extra Mg atom in porous organosilicate glass (SiCOH) with two methyl groups to three Si, charge: +2, configurational average over supercells / r2SCAN+rVV10 on r2SCAN geometries (remark: not checked against measurements; the glass is a bond-switching model) / barrier to migrate 10 Å from its lowest site: 1.92 eV